Computed values

With r2SCAN, we obtain for an O atom (bonded to 1 In, 1 Ga and 2 Zn; 3.10 Å from the defect) at interstitial H (charge -1; as H on metal; nearest metals Zn at 1.7 Å, In at 2.0 Å, Zn at 2.1 Å, Ga at 2.7 Å and Ga at 3.4 Å) in amorphous InGaZnO4 (cooled at 270 K/ps) (remark: such values missed their lab check; a learned potential made the glass; usually not the lowest form at this charge) a ¹⁷O quadrupole coupling constant (C_Q) of -2.28 MHz and an electric field gradient asymmetry parameter of 0.80.